Relaxed structures from a DFT study of an Al vacancy near the interface of pseudomorphic Al0.5Ga0.5N on GaN(0001)

They can include metastable forms and reference structures, such as a clean host or a free molecule. Learned potentials proposed many of the starting structures, and made any amorphous part.

A periodic cell (Al39Ga120N160, charge +1), relaxed in HSE06:
319
Lattice="12.7344 0 0 0 11.0283 0 0 0 25.6158" pbc="T T T"
N 0.001 1.84 0.731
N 3.181 1.837 0.688
N 6.369 1.839 0.734
N 9.548 1.837 0.688
N 1.589 4.594 0.688
N 4.777 4.595 0.735
N 7.957 4.593 0.689
N 11.144 4.597 0.732
N 3.184 7.354 0.735
N 6.365 7.351 0.682
N 9.553 7.354 0.734
N 12.732 7.351 0.688
N 1.593 10.111 0.733
N 4.772 10.109 0.69
N 7.961 10.111 0.735
N 11.14 10.108 0.688
Ga 4.769 0.917 1.348
Ga 11.138 0.917 1.345
Ga 3.176 3.673 1.347
Ga 9.546 3.673 1.347
Ga 1.585 6.43 1.347
Ga 7.953 6.431 1.345
Ga 6.361 9.187 1.345
Ga 12.729 9.188 1.347
Ga 1.595 0.923 1.359
Ga 7.964 0.923 1.361
Ga 0.004 3.679 1.359
Ga 6.372 3.678 1.361
Ga 4.781 6.437 1.358
Ga 11.148 6.436 1.36
Ga 3.187 9.194 1.361
Ga 9.556 9.194 1.361
N 1.593 0.92 3.31
N 4.773 0.918 3.303
N 7.96 0.92 3.311
N 11.14 0.918 3.301
N 0.001 3.677 3.309
N 3.181 3.675 3.302
N 6.368 3.677 3.311
N 9.548 3.675 3.302
N 1.589 6.432 3.302
N 4.777 6.435 3.309
N 7.956 6.433 3.3
N 11.143 6.434 3.31
N 3.185 9.191 3.311
N 6.364 9.189 3.301
N 9.552 9.191 3.31
N 12.732 9.189 3.302
Ga 3.184 1.839 3.943
Ga 6.365 1.838 3.94
Ga 9.551 1.839 3.943
Ga 12.733 1.838 3.939
Ga 1.592 4.596 3.943
Ga 4.774 4.595 3.939
Ga 7.96 4.596 3.942
Ga 11.141 4.595 3.939
Ga 0 7.353 3.943
Ga 3.182 7.352 3.939
Ga 6.367 7.353 3.943
Ga 9.549 7.352 3.939
Ga 1.59 10.109 3.939
Ga 4.776 10.11 3.943
Ga 7.957 10.108 3.939
Ga 11.143 10.11 3.942
N -0.001 1.838 5.895
N 3.183 1.838 5.897
N 6.366 1.838 5.896
N 9.55 1.838 5.897
N 1.591 4.595 5.897
N 4.774 4.595 5.896
N 7.958 4.596 5.897
N 11.141 4.595 5.896
N 0 7.352 5.897
N 3.183 7.352 5.896
N 6.367 7.352 5.898
N 9.549 7.352 5.896
N 1.591 10.109 5.896
N 4.775 10.109 5.898
N 7.957 10.109 5.896
N 11.142 10.11 5.897
Ga 1.59 0.919 6.528
Ga 4.775 0.919 6.529
Ga 7.958 0.919 6.528
Ga 11.142 0.919 6.528
Ga 3.183 3.676 6.529
Ga 6.366 3.676 6.529
Ga 9.55 3.676 6.529
Ga 12.733 3.676 6.528
Ga 1.591 6.434 6.529
Ga 4.774 6.433 6.529
Ga 7.958 6.434 6.529
Ga 11.141 6.433 6.528
Ga -0.001 9.191 6.528
Ga 3.182 9.19 6.529
Ga 6.367 9.19 6.529
Ga 9.549 9.19 6.529
N 1.59 0.919 8.487
N 4.774 0.919 8.485
N 7.958 0.918 8.488
N 11.142 0.919 8.485
N 3.183 3.676 8.486
N 6.366 3.676 8.489
N 9.55 3.676 8.486
N 12.733 3.676 8.487
N 1.591 6.433 8.486
N 4.774 6.433 8.489
N 7.958 6.434 8.487
N 11.141 6.433 8.488
N -0.001 9.191 8.484
N 3.182 9.19 8.489
N 6.366 9.19 8.487
N 9.549 9.19 8.489
Ga 3.183 1.838 9.114
Ga 6.365 1.837 9.116
Ga 9.551 1.838 9.114
Ga 12.732 1.838 9.117
Ga 1.591 4.595 9.114
Ga 4.773 4.595 9.118
Ga 7.959 4.596 9.115
Ga 11.141 4.594 9.117
Ga 0 7.353 9.113
Ga 3.181 7.351 9.118
Ga 6.367 7.353 9.116
Ga 9.549 7.351 9.117
Ga 1.589 10.109 9.116
Ga 4.776 10.11 9.115
Ga 7.957 10.109 9.117
Ga 11.143 10.11 9.114
N 3.184 1.839 11.072
N 6.364 1.836 11.077
N 9.553 1.839 11.073
N 12.731 1.837 11.079
N 1.592 4.596 11.072
N 4.771 4.594 11.082
N 7.961 4.597 11.075
N 11.14 4.593 11.078
N 0.001 7.354 11.072
N 3.18 7.35 11.081
N 6.368 7.353 11.078
N 9.547 7.35 11.08
N 1.587 10.109 11.077
N 4.777 10.111 11.075
N 7.955 10.108 11.081
N 11.145 10.111 11.072
Ga 1.591 0.92 11.7
Ga 4.771 0.919 11.708
Ga 7.96 0.922 11.697
Ga 11.14 0.918 11.71
Ga 0 3.677 11.7
Ga 3.177 3.674 11.708
Ga 6.368 3.675 11.695
Ga 9.55 3.674 11.709
Ga 1.586 6.431 11.707
Ga 4.776 6.434 11.701
Ga 7.956 6.431 11.71
Ga 11.145 6.433 11.697
Ga 3.182 9.193 11.695
Ga 6.364 9.19 11.71
Ga 9.554 9.192 11.696
Ga 12.731 9.189 11.71
N 1.62 0.937 13.658
N 4.743 0.904 13.68
N 7.989 0.939 13.656
N 11.113 0.902 13.681
N 0.029 3.694 13.659
N 3.149 3.657 13.679
N 6.397 3.69 13.653
N 9.523 3.658 13.68
N 1.558 6.415 13.678
N 7.928 6.416 13.688
N 11.175 6.45 13.655
N 4.805 6.451 13.667
N 3.21 9.211 13.652
N 6.336 9.173 13.688
N 9.584 9.21 13.653
N 12.704 9.173 13.681
Al 7.959 4.587 14.248
Al 6.367 7.353 14.249
Al 4.767 10.113 14.247
Ga 0.001 1.841 14.27
Al 3.179 1.837 14.255
Ga 6.369 1.837 14.268
Al 9.552 1.837 14.255
Al 1.588 4.595 14.256
Ga 4.776 4.585 14.255
Ga 11.145 4.596 14.269
Ga 3.175 7.359 14.255
Ga 9.56 7.357 14.259
Al 12.732 7.353 14.254
Ga 1.591 10.113 14.269
Ga 7.968 10.115 14.259
Al 11.144 10.111 14.256
N 7.925 4.566 16.147
N 4.734 10.093 16.147
N 3.147 1.82 16.155
N 9.521 1.818 16.155
N 0.028 1.857 16.233
N 6.395 1.85 16.235
N 1.559 4.579 16.158
N 4.805 4.601 16.218
N 11.17 4.613 16.234
N 6.337 7.335 16.179
N 12.702 7.336 16.155
N 3.204 7.376 16.217
N 9.585 7.375 16.221
N 1.618 10.128 16.233
N 7.996 10.128 16.222
N 11.112 10.092 16.157
Al 4.768 6.429 16.724
Ga 7.958 6.424 16.745
Ga 6.358 9.194 16.745
Al 1.593 0.923 16.791
Ga 4.76 0.917 16.791
Al 7.967 0.924 16.787
Ga 11.136 0.915 16.795
Al 0.004 3.68 16.793
Ga 3.17 3.669 16.791
Al 6.372 3.674 16.787
Ga 9.545 3.667 16.791
Ga 1.579 6.43 16.791
Al 11.151 6.437 16.787
Al 3.183 9.196 16.786
Al 9.561 9.196 16.784
Ga 12.725 9.185 16.794
N 4.556 6.307 18.608
N 1.619 0.938 18.691
N 8.004 0.957 18.69
N 0.035 3.696 18.692
N 6.4 3.688 18.693
N 8.198 6.257 18.674
N 11.195 6.451 18.688
N 3.208 9.215 18.692
N 9.594 9.215 18.69
N 6.333 9.487 18.674
N 4.726 0.926 18.758
N 11.118 0.897 18.76
N 3.138 3.65 18.758
N 9.539 3.638 18.758
N 1.547 6.417 18.758
N 12.702 9.171 18.76
Ga 0.007 1.847 19.332
Al 3.156 1.84 19.333
Ga 6.373 1.829 19.334
Al 9.566 1.828 19.333
Al 1.581 4.595 19.331
Ga 11.158 4.599 19.332
Al 12.73 7.354 19.333
Ga 1.582 10.122 19.334
Al 11.151 10.112 19.332
Ga 4.78 4.533 19.358
Al 7.967 4.504 19.357
Ga 3.135 7.391 19.359
Ga 9.622 7.39 19.355
Al 4.697 10.159 19.357
Ga 8.029 10.152 19.355
N 3.142 1.817 21.226
N 9.52 1.816 21.225
N 1.555 4.577 21.225
N 7.924 4.563 21.233
N 12.699 7.335 21.225
N 4.729 10.095 21.233
N 11.107 10.088 21.225
N 0.029 1.856 21.294
N 6.396 1.854 21.296
N 4.801 4.602 21.302
N 11.173 4.615 21.294
N 3.204 7.373 21.302
N 9.591 7.375 21.3
N 1.621 10.126 21.296
N 7.998 10.134 21.3
N 6.336 7.334 21.484
Al 1.591 0.921 21.873
Ga 4.758 0.927 21.878
Al 7.969 0.934 21.877
Ga 11.137 0.912 21.872
Al 0.004 3.678 21.87
Ga 3.157 3.662 21.877
Al 6.371 3.673 21.885
Ga 9.554 3.661 21.877
Ga 1.567 6.423 21.877
Al 4.722 6.403 21.891
Ga 8.001 6.399 21.879
Al 11.159 6.434 21.876
Al 3.18 9.196 21.886
Ga 6.358 9.244 21.88
Al 9.563 9.198 21.885
Ga 12.723 9.185 21.873
N 1.625 0.939 23.764
N 4.739 0.902 23.828
N 7.995 0.941 23.766
N 11.109 0.899 23.826
N 0.035 3.697 23.762
N 3.147 3.656 23.828
N 6.402 3.695 23.77
N 9.518 3.655 23.827
N 1.556 6.414 23.828
N 4.802 6.449 23.773
N 7.933 6.409 23.832
N 11.179 6.454 23.765
N 3.217 9.211 23.771
N 6.333 9.18 23.832
N 9.586 9.211 23.77
N 12.7 9.171 23.827
Ga 0.005 1.843 24.4
Al 3.175 1.835 24.412
Ga 6.373 1.839 24.406
Al 9.55 1.835 24.411
Al 1.585 4.593 24.41
Ga 4.779 4.589 24.409
Al 7.957 4.586 24.414
Ga 11.15 4.598 24.402
Ga 3.18 7.359 24.41
Al 6.364 7.35 24.403
Ga 9.563 7.358 24.408
Al 12.729 7.352 24.411
Ga 1.593 10.115 24.404
Al 4.765 10.112 24.415
Ga 7.97 10.118 24.408
Al 11.141 10.109 24.411

A periodic cell (Al39Ga120N160, charge +1, net moment 4 μB), relaxed in HSE06:
319
Lattice="12.7344 0 0 0 11.0283 0 0 0 25.6158" pbc="T T T"
N 0.001 1.839 0.731
N 3.18 1.837 0.689
N 6.368 1.838 0.734
N 9.548 1.837 0.688
N 1.588 4.594 0.688
N 4.776 4.595 0.736
N 7.956 4.593 0.69
N 11.143 4.596 0.732
N 3.183 7.354 0.736
N 6.364 7.351 0.682
N 9.552 7.353 0.734
N 12.731 7.351 0.689
N 1.592 10.111 0.733
N 4.771 10.108 0.69
N 7.96 10.111 0.735
N 11.14 10.108 0.688
Ga 4.768 0.917 1.348
Ga 11.137 0.916 1.345
Ga 3.175 3.672 1.348
Ga 9.546 3.672 1.347
Ga 1.584 6.429 1.348
Ga 7.952 6.43 1.345
Ga 6.361 9.187 1.345
Ga 12.728 9.187 1.347
Ga 1.595 0.922 1.359
Ga 7.964 0.923 1.361
Ga 0.004 3.678 1.359
Ga 6.372 3.678 1.362
Ga 4.78 6.436 1.358
Ga 11.147 6.435 1.36
Ga 3.186 9.194 1.361
Ga 9.556 9.194 1.361
N 1.592 0.92 3.31
N 4.772 0.918 3.303
N 7.96 0.92 3.311
N 11.139 0.918 3.301
N 0.001 3.677 3.309
N 3.18 3.675 3.303
N 6.368 3.677 3.311
N 9.548 3.675 3.302
N 1.589 6.432 3.303
N 4.777 6.434 3.309
N 7.955 6.432 3.301
N 11.143 6.434 3.31
N 3.184 9.191 3.311
N 6.364 9.189 3.301
N 9.551 9.191 3.31
N 12.731 9.189 3.302
Ga 3.183 1.838 3.943
Ga 6.365 1.837 3.941
Ga 9.551 1.839 3.943
Ga 12.732 1.838 3.939
Ga 1.591 4.595 3.943
Ga 4.773 4.595 3.939
Ga 7.959 4.596 3.943
Ga 11.141 4.594 3.939
Ga 0 7.353 3.943
Ga 3.182 7.351 3.939
Ga 6.367 7.353 3.943
Ga 9.548 7.351 3.939
Ga 1.589 10.109 3.94
Ga 4.776 10.109 3.943
Ga 7.957 10.108 3.939
Ga 11.142 10.11 3.942
N 3.183 1.838 5.898
N 6.366 1.838 5.897
N 9.55 1.838 5.897
N 12.733 1.838 5.895
N 1.591 4.595 5.898
N 4.774 4.595 5.896
N 7.958 4.596 5.898
N 11.141 4.595 5.896
N -0.001 7.352 5.898
N 3.183 7.352 5.896
N 6.367 7.352 5.898
N 9.549 7.352 5.896
N 1.591 10.109 5.896
N 4.775 10.109 5.898
N 7.957 10.109 5.896
N 11.142 10.109 5.897
Ga 1.59 0.919 6.528
Ga 4.774 0.919 6.529
Ga 7.958 0.918 6.528
Ga 11.142 0.919 6.528
Ga 3.183 3.676 6.529
Ga 6.366 3.676 6.529
Ga 9.55 3.676 6.529
Ga 12.733 3.676 6.528
Ga 1.591 6.433 6.529
Ga 4.774 6.433 6.529
Ga 7.958 6.434 6.529
Ga 11.141 6.433 6.528
Ga -0.001 9.191 6.528
Ga 3.182 9.19 6.529
Ga 6.367 9.19 6.529
Ga 9.549 9.19 6.529
N 1.59 0.919 8.487
N 4.774 0.919 8.485
N 7.958 0.918 8.488
N 11.142 0.919 8.485
N 3.183 3.676 8.486
N 6.366 3.676 8.489
N 9.55 3.676 8.486
N 12.733 3.676 8.487
N 1.591 6.433 8.486
N 4.774 6.433 8.489
N 7.958 6.434 8.487
N 11.141 6.433 8.488
N -0.001 9.19 8.484
N 3.182 9.19 8.489
N 6.366 9.19 8.487
N 9.549 9.19 8.488
Ga 3.183 1.838 9.114
Ga 6.365 1.837 9.115
Ga 9.551 1.838 9.114
Ga 12.732 1.838 9.117
Ga 1.591 4.595 9.114
Ga 4.773 4.595 9.118
Ga 7.959 4.596 9.115
Ga 11.141 4.594 9.116
Ga 0 7.353 9.113
Ga 3.182 7.351 9.118
Ga 6.367 7.353 9.116
Ga 9.549 7.351 9.117
Ga 1.589 10.109 9.116
Ga 4.776 10.11 9.115
Ga 7.957 10.109 9.117
Ga 11.143 10.11 9.113
N 3.184 1.839 11.072
N 6.364 1.836 11.076
N 9.553 1.839 11.072
N 12.731 1.837 11.079
N 1.592 4.596 11.072
N 4.771 4.594 11.081
N 7.961 4.597 11.075
N 11.14 4.593 11.078
N 0.001 7.354 11.072
N 3.181 7.35 11.081
N 6.368 7.353 11.078
N 9.547 7.35 11.08
N 1.587 10.109 11.077
N 4.777 10.111 11.075
N 7.955 10.108 11.08
N 11.145 10.111 11.072
Ga 1.591 0.92 11.699
Ga 4.771 0.92 11.708
Ga 7.96 0.922 11.697
Ga 11.14 0.918 11.71
Ga 0.001 3.677 11.7
Ga 3.177 3.674 11.707
Ga 6.368 3.675 11.695
Ga 9.55 3.674 11.708
Ga 1.586 6.431 11.707
Ga 4.776 6.434 11.701
Ga 7.956 6.431 11.71
Ga 11.145 6.433 11.697
Ga 3.182 9.193 11.695
Ga 6.364 9.19 11.71
Ga 9.554 9.193 11.695
Ga 12.731 9.189 11.709
N 1.62 0.937 13.657
N 4.743 0.904 13.679
N 7.99 0.94 13.655
N 11.113 0.902 13.681
N 0.03 3.694 13.658
N 3.149 3.658 13.678
N 6.398 3.69 13.652
N 9.523 3.658 13.679
N 1.558 6.415 13.678
N 7.929 6.416 13.688
N 11.175 6.45 13.655
N 4.806 6.451 13.668
N 3.21 9.211 13.652
N 6.337 9.173 13.689
N 9.585 9.21 13.652
N 12.704 9.173 13.68
Al 7.959 4.586 14.247
Al 6.367 7.353 14.25
Al 4.767 10.113 14.247
Ga 0.001 1.841 14.27
Al 3.179 1.837 14.254
Ga 6.369 1.837 14.268
Al 9.552 1.837 14.254
Al 1.588 4.595 14.256
Ga 4.776 4.585 14.255
Ga 11.145 4.596 14.269
Ga 3.175 7.359 14.255
Ga 9.561 7.358 14.258
Al 12.733 7.353 14.254
Ga 1.591 10.113 14.268
Ga 7.969 10.116 14.258
Al 11.144 10.111 14.255
N 7.925 4.566 16.146
N 4.733 10.094 16.145
N 3.147 1.82 16.155
N 9.521 1.818 16.154
N 0.028 1.857 16.233
N 6.395 1.85 16.234
N 1.56 4.579 16.158
N 4.805 4.6 16.217
N 11.17 4.613 16.233
N 6.337 7.335 16.182
N 12.702 7.336 16.154
N 3.204 7.376 16.216
N 9.586 7.375 16.22
N 1.618 10.128 16.233
N 7.997 10.129 16.22
N 11.113 10.092 16.157
Al 4.766 6.428 16.723
Ga 7.961 6.423 16.744
Ga 6.359 9.197 16.744
Al 1.593 0.923 16.791
Ga 4.76 0.918 16.79
Al 7.968 0.924 16.787
Ga 11.137 0.915 16.794
Al 0.004 3.68 16.793
Ga 3.17 3.669 16.791
Al 6.372 3.674 16.786
Ga 9.546 3.666 16.791
Ga 1.579 6.43 16.791
Al 11.151 6.437 16.787
Al 3.183 9.196 16.785
Al 9.561 9.196 16.783
Ga 12.726 9.185 16.793
N 4.549 6.303 18.606
N 1.619 0.937 18.691
N 8.005 0.959 18.689
N 0.035 3.696 18.691
N 6.4 3.689 18.692
N 8.207 6.253 18.669
N 11.196 6.451 18.687
N 3.208 9.214 18.692
N 9.594 9.215 18.689
N 6.334 9.498 18.669
N 4.726 0.928 18.758
N 11.118 0.896 18.759
N 3.137 3.649 18.758
N 9.541 3.637 18.757
N 1.546 6.417 18.758
N 12.703 9.17 18.76
Ga 0.007 1.846 19.332
Al 3.156 1.84 19.333
Ga 6.373 1.83 19.333
Al 9.566 1.828 19.333
Al 1.58 4.595 19.33
Ga 11.158 4.599 19.331
Al 12.731 7.354 19.333
Ga 1.582 10.122 19.334
Al 11.151 10.112 19.332
Ga 4.778 4.532 19.359
Al 7.969 4.503 19.355
Ga 3.134 7.39 19.36
Ga 9.624 7.389 19.353
Al 4.697 10.161 19.356
Ga 8.03 10.153 19.354
N 3.142 1.816 21.225
N 9.52 1.816 21.225
N 1.554 4.577 21.224
N 7.923 4.562 21.232
N 12.698 7.334 21.225
N 4.729 10.094 21.232
N 11.107 10.088 21.225
N 0.029 1.856 21.294
N 6.396 1.854 21.295
N 4.801 4.601 21.302
N 11.172 4.614 21.294
N 3.203 7.373 21.303
N 9.59 7.374 21.299
N 1.62 10.126 21.296
N 7.997 10.133 21.299
N 6.332 7.332 21.495
Al 1.591 0.921 21.873
Ga 4.758 0.927 21.878
Al 7.969 0.933 21.877
Ga 11.136 0.911 21.872
Al 0.003 3.677 21.87
Ga 3.156 3.661 21.877
Al 6.37 3.673 21.885
Ga 9.554 3.661 21.877
Ga 1.565 6.423 21.877
Al 4.72 6.402 21.895
Ga 7.999 6.399 21.88
Al 11.158 6.433 21.876
Al 3.179 9.196 21.886
Ga 6.357 9.243 21.88
Al 9.563 9.197 21.884
Ga 12.723 9.185 21.873
N 1.625 0.939 23.764
N 4.739 0.901 23.828
N 7.994 0.941 23.765
N 11.108 0.898 23.826
N 0.034 3.697 23.762
N 3.146 3.655 23.828
N 6.401 3.695 23.77
N 9.518 3.655 23.827
N 1.554 6.413 23.828
N 4.799 6.447 23.777
N 7.932 6.409 23.833
N 11.178 6.453 23.765
N 3.216 9.211 23.771
N 6.332 9.18 23.833
N 9.586 9.211 23.77
N 12.699 9.17 23.827
Ga 0.004 1.842 24.4
Al 3.175 1.835 24.412
Ga 6.372 1.838 24.406
Al 9.549 1.835 24.41
Al 1.584 4.592 24.411
Ga 4.777 4.588 24.411
Al 7.956 4.585 24.415
Ga 11.149 4.598 24.402
Al 6.362 7.35 24.403
Ga 3.178 7.359 24.411
Ga 9.562 7.357 24.408
Al 12.728 7.351 24.411
Ga 1.592 10.115 24.404
Al 4.764 10.112 24.415
Ga 7.969 10.117 24.408
Al 11.14 10.109 24.411

A periodic cell (Al39Ga120N160, net moment 3 μB), relaxed in HSE06:
319
Lattice="12.7344 0 0 0 11.0283 0 0 0 25.6158" pbc="T T T"
N 0 1.839 0.73
N 3.179 1.836 0.687
N 6.368 1.838 0.731
N 9.548 1.836 0.686
N 1.588 4.594 0.686
N 4.776 4.595 0.731
N 7.956 4.593 0.684
N 11.143 4.596 0.73
N 3.183 7.353 0.731
N 6.364 7.351 0.671
N 9.552 7.353 0.729
N 12.731 7.351 0.687
N 1.591 10.111 0.732
N 4.771 10.108 0.685
N 7.96 10.11 0.729
N 11.14 10.108 0.687
Ga 4.769 0.916 1.339
Ga 11.136 0.916 1.339
Ga 3.177 3.673 1.339
Ga 9.544 3.673 1.338
Ga 1.585 6.43 1.339
Ga 4.781 6.437 1.346
Ga 7.95 6.431 1.332
Ga 6.361 9.184 1.332
Ga 12.728 9.187 1.34
Ga 1.595 0.922 1.353
Ga 7.963 0.921 1.352
Ga 0.003 3.679 1.353
Ga 6.371 3.679 1.351
Ga 11.146 6.436 1.352
Ga 3.187 9.193 1.351
Ga 9.554 9.193 1.351
N 1.592 0.92 3.308
N 4.772 0.918 3.299
N 7.96 0.92 3.307
N 11.139 0.918 3.299
N 0.001 3.677 3.307
N 3.18 3.675 3.299
N 6.368 3.677 3.306
N 9.548 3.675 3.298
N 1.589 6.432 3.299
N 4.777 6.435 3.303
N 7.955 6.432 3.294
N 11.143 6.434 3.307
N 3.184 9.191 3.306
N 6.364 9.188 3.294
N 9.551 9.191 3.306
N 12.731 9.189 3.3
Ga 3.184 1.839 3.937
Ga 6.365 1.838 3.933
Ga 9.55 1.839 3.937
Ga 12.732 1.838 3.934
Ga 1.592 4.596 3.938
Ga 4.774 4.595 3.932
Ga 7.959 4.596 3.935
Ga 11.14 4.595 3.934
Ga 0 7.353 3.937
Ga 3.182 7.351 3.932
Ga 6.367 7.353 3.935
Ga 9.548 7.351 3.932
Ga 1.59 10.109 3.934
Ga 4.776 10.109 3.935
Ga 7.956 10.108 3.932
Ga 11.142 10.11 3.937
N 3.183 1.838 5.894
N 6.366 1.838 5.892
N 9.55 1.838 5.894
N 12.733 1.838 5.893
N 1.591 4.595 5.895
N 4.774 4.595 5.891
N 7.958 4.596 5.893
N 11.141 4.595 5.893
N -0.001 7.352 5.894
N 3.183 7.352 5.892
N 6.367 7.352 5.893
N 9.549 7.352 5.891
N 1.591 10.109 5.893
N 4.775 10.109 5.893
N 7.957 10.109 5.891
N 11.142 10.11 5.894
Ga 1.59 0.919 6.526
Ga 4.775 0.919 6.526
Ga 7.958 0.919 6.525
Ga 11.142 0.919 6.527
Ga 3.183 3.677 6.526
Ga 6.366 3.676 6.525
Ga 9.55 3.677 6.526
Ga 12.733 3.676 6.526
Ga 1.591 6.434 6.526
Ga 4.774 6.433 6.525
Ga 7.958 6.434 6.526
Ga 11.141 6.433 6.526
Ga -0.001 9.191 6.526
Ga 3.183 9.19 6.526
Ga 6.367 9.19 6.526
Ga 9.549 9.19 6.525
N 1.59 0.919 8.486
N 4.774 0.919 8.482
N 7.958 0.919 8.485
N 11.142 0.92 8.483
N -0.001 3.676 8.486
N 3.183 3.676 8.483
N 6.366 3.676 8.485
N 9.55 3.676 8.483
N 1.591 6.434 8.483
N 4.774 6.433 8.485
N 7.958 6.434 8.483
N 11.141 6.433 8.485
N -0.001 9.191 8.483
N 3.183 9.19 8.485
N 6.367 9.19 8.483
N 9.55 9.19 8.485
Ga 3.184 1.839 9.116
Ga 6.365 1.837 9.117
Ga 9.551 1.839 9.116
Ga 12.733 1.838 9.119
Ga 1.592 4.596 9.116
Ga 4.773 4.595 9.119
Ga 7.959 4.596 9.116
Ga 11.141 4.595 9.119
Ga 0 7.353 9.116
Ga 3.182 7.352 9.118
Ga 6.367 7.353 9.116
Ga 9.549 7.352 9.118
Ga 1.59 10.109 9.118
Ga 4.776 10.11 9.115
Ga 7.957 10.109 9.118
Ga 11.143 10.11 9.115
N 3.185 1.84 11.072
N 6.364 1.836 11.076
N 9.553 1.84 11.072
N 12.732 1.838 11.079
N 1.593 4.596 11.072
N 4.772 4.594 11.079
N 7.961 4.596 11.072
N 11.14 4.594 11.078
N 0.002 7.354 11.072
N 3.181 7.351 11.078
N 6.369 7.354 11.073
N 9.548 7.351 11.078
N 1.588 10.109 11.077
N 4.777 10.111 11.072
N 7.956 10.108 11.078
N 11.145 10.112 11.072
Ga 1.593 0.921 11.705
Ga 4.772 0.919 11.715
Ga 7.96 0.921 11.703
Ga 11.14 0.918 11.716
Ga 0.001 3.678 11.706
Ga 3.18 3.675 11.715
Ga 6.369 3.676 11.702
Ga 9.549 3.675 11.715
Ga 1.588 6.432 11.715
Ga 4.777 6.435 11.705
Ga 7.957 6.432 11.714
Ga 11.145 6.434 11.704
Ga 3.184 9.192 11.702
Ga 6.364 9.19 11.714
Ga 9.553 9.192 11.701
Ga 12.732 9.19 11.715
N 1.622 0.938 13.66
N 4.744 0.903 13.681
N 7.99 0.939 13.657
N 11.113 0.903 13.683
N 0.031 3.696 13.661
N 3.152 3.659 13.682
N 6.398 3.691 13.655
N 9.522 3.659 13.681
N 1.561 6.416 13.681
N 7.93 6.416 13.683
N 4.807 6.452 13.661
N 11.175 6.451 13.657
N 3.212 9.21 13.654
N 6.337 9.174 13.683
N 9.584 9.21 13.654
N 12.705 9.174 13.682
Ga 0.003 1.841 14.279
Al 3.182 1.839 14.265
Ga 6.369 1.838 14.279
Al 9.55 1.838 14.264
Al 1.591 4.596 14.267
Ga 4.779 4.593 14.272
Al 7.958 4.591 14.26
Ga 11.145 4.598 14.279
Al 0 7.352 14.264
Ga 3.183 7.357 14.272
Al 6.368 7.353 14.259
Ga 9.557 7.357 14.272
Ga 1.594 10.112 14.278
Al 4.771 10.111 14.259
Ga 7.966 10.113 14.272
Al 11.143 10.11 14.263
N 3.15 1.821 16.161
N 6.395 1.85 16.238
N 9.52 1.819 16.16
N 0.029 1.858 16.237
N 1.562 4.58 16.164
N 4.809 4.607 16.227
N 7.924 4.57 16.153
N 11.17 4.614 16.238
N 6.34 7.336 16.166
N 12.704 7.335 16.16
N 3.212 7.375 16.226
N 9.584 7.375 16.226
N 1.619 10.129 16.236
N 4.737 10.091 16.152
N 7.995 10.126 16.226
N 11.113 10.093 16.16
Al 1.596 0.925 16.8
Ga 4.763 0.911 16.805
Al 7.966 0.92 16.8
Ga 11.134 0.916 16.804
Al 0.006 3.683 16.802
Ga 3.177 3.673 16.808
Al 6.373 3.676 16.8
Ga 9.54 3.671 16.806
Ga 1.586 6.432 16.808
Al 4.785 6.439 16.779
Ga 7.947 6.431 16.787
Al 11.148 6.439 16.8
Al 3.188 9.195 16.799
Ga 6.359 9.181 16.786
Al 9.559 9.195 16.794
Ga 12.726 9.185 16.803
N 4.612 6.339 18.641
N 1.619 0.938 18.697
N 8.005 0.952 18.697
N 0.034 3.698 18.698
N 6.4 3.682 18.698
N 8.156 6.28 18.695
N 11.193 6.455 18.695
N 3.204 9.216 18.698
N 9.595 9.216 18.694
N 6.333 9.439 18.695
N 4.725 0.918 18.767
N 11.118 0.898 18.765
N 3.141 3.649 18.767
N 9.534 3.639 18.766
N 1.548 6.42 18.767
N 12.702 9.173 18.765
Ga 0.007 1.848 19.336
Al 3.162 1.84 19.338
Ga 6.372 1.829 19.336
Al 9.558 1.829 19.338
Al 1.586 4.598 19.334
Ga 11.151 4.603 19.334
Al 12.731 7.353 19.337
Ga 1.589 10.119 19.338
Al 11.145 10.11 19.336
Al 7.955 4.535 19.355
Ga 4.789 4.569 19.356
Ga 3.171 7.378 19.357
Ga 9.592 7.38 19.351
Al 4.72 10.133 19.356
Ga 8.005 10.13 19.351
N 3.141 1.816 21.232
N 9.52 1.816 21.231
N 1.554 4.576 21.229
N 7.924 4.559 21.237
N 12.697 7.335 21.231
N 4.726 10.095 21.237
N 11.108 10.089 21.23
N 0.028 1.857 21.299
N 6.396 1.851 21.3
N 4.8 4.598 21.307
N 11.172 4.614 21.298
N 3.2 7.374 21.308
N 9.591 7.375 21.302
N 1.618 10.127 21.301
N 7.998 10.133 21.302
N 6.332 7.332 21.422
Ga 7.97 6.415 21.848
Ga 6.357 9.209 21.849
Al 1.592 0.921 21.872
Ga 4.759 0.92 21.873
Al 7.966 0.927 21.872
Ga 11.134 0.912 21.87
Al 0.003 3.68 21.868
Ga 3.163 3.665 21.872
Al 6.369 3.674 21.878
Ga 9.547 3.665 21.872
Ga 1.572 6.426 21.872
Al 4.749 6.418 21.861
Al 11.152 6.436 21.872
Al 3.182 9.194 21.88
Al 9.558 9.195 21.877
Ga 12.722 9.184 21.871
N 1.624 0.939 23.766
N 4.738 0.902 23.829
N 7.994 0.941 23.766
N 11.108 0.898 23.828
N 0.033 3.696 23.764
N 3.144 3.654 23.829
N 6.4 3.694 23.77
N 9.518 3.654 23.828
N 1.553 6.412 23.829
N 4.798 6.446 23.765
N 7.933 6.408 23.823
N 11.178 6.453 23.766
N 3.215 9.211 23.771
N 6.332 9.181 23.823
N 9.586 9.211 23.769
N 12.698 9.17 23.829
Ga 0.004 1.842 24.395
Al 3.176 1.835 24.405
Ga 6.371 1.84 24.397
Al 9.547 1.835 24.404
Al 1.585 4.592 24.404
Ga 4.777 4.594 24.395
Al 7.956 4.591 24.402
Ga 11.148 4.598 24.395
Al 6.362 7.35 24.378
Ga 3.183 7.355 24.396
Ga 9.556 7.354 24.393
Al 12.728 7.35 24.405
Ga 1.593 10.113 24.397
Al 4.769 10.109 24.402
Ga 7.963 10.114 24.393
Al 11.138 10.107 24.405
